Computed values

formula; symmetry; case; functional; result
Ta2Ru4SnGe; P4/mmm, #123; -; r²SCAN; volume 15.3 A^3/atom
Bi2Pt2AuTe4; Pbca, #61; -; r2SCAN+D4; formation enthalpy -0.19 eV atom⁻¹
RuVO2F6; P1, #1; -; HSE; calculated bandgap energy 2.41 eV
Mg6Cd6PbSn11P24; C2, #5; -; HSEsol; magnetization M 0.00 μB/atom
AlSi4C4N; Cmc21; -; r²SCAN; "shear modulus μ 183 GPa; elastic modulus (E) 432 GPa"
ScTi3S6; P-1, #2; -; r²SCAN; magnetization M 0.00 μB/atom
Zr2TaN4; C2/m; -; r²SCAN; volume 12.6 A^3/atom
LiCu3ZnSi2S7; Cc, #9; -; r²SCAN; "shear modulus μ 33 GPa; elastic modulus (E) 85 GPa"
InGaF4; Pnma, #62; V_In[0], In-rich growth conditions; r²SCAN; E_f 1.17 eV
OsTeS; P2_13, #198; -; r²SCAN; volume 18.5 A^3/atom
Ba4Nb2O9; P2/c, #13; -; MS2; magnetization M 0.00 μB/atom
Mn2Sc3AlO8; P4332; -; r2SCANh; "maximum local magnetic moment 4.09 Bohr magnetons; net magnetization 0.00 T; energy advantage of parallel spin alignment over the best alternative arrangement -11 meV per magnetic atom"
HfSnO4; P2/m; -; the study of doping limits (r2SCAN, against HSE06's band edges); depth of the n-type pinning level below the bottom of the conduction band -1.11 eV
Ba2BiCoO6; I4/mmm; -; r2SCAN+U; magnetization M 0.00 μB/atom
Cs6C32Te9; Imm2, #44; -; r2SCAN+rVV10; magnetization M 0.00 μB/atom
BaZn2O3; Cmc21; -; HSE; "calculated smallest direct band-gap energy Eg,dir 3.59 eV; calculated E_gap with SO coupling 3.58 eV"
Y2Be2SiO7; P2_1, #4; -; an estimate of Ce³⁺'s light (r2SCAN+U ΔSCF and a learned potential's force constants); "estimated ΔE_Stokes(Ce³⁺) 0.23 eV; predicted full width at half maximum of each of the two Ce³⁺ emission sub-bands at 300 K 207 meV"
Ba2MgMoO6; Fm-3m, #225; (110) facet; r2SCAN+U; valence band maximum below the vacuum level 5.60 eV
RhSn4; Ccce, #68; nonmagnetic calculation; r²SCAN; volume 23.2 A^3/atom
Ta2MnAl3; P6_3/mmc, #194; -; r2SCAN, from the Fermi surface; mean plasma energy ħω_p 2.23 eV
K3Mo2O8; C2/c, #15; (10-1) facet, on: anion; r2SCAN+U; E_ads(H) on an anion -0.91 eV
CuNiAsO4; P-1; -; r2SCAN+U; "shear modulus μ 39 GPa; elastic modulus (E) 96 GPa"
Mg3Ti4N2; P6_3/mmc, #194; -; r²SCAN; formation enthalpy -0.91 eV atom⁻¹
lutetium carbodiimide (Lu2(CN2)3); C2/m, #12; -; r²SCAN; compression modulus 118 GPa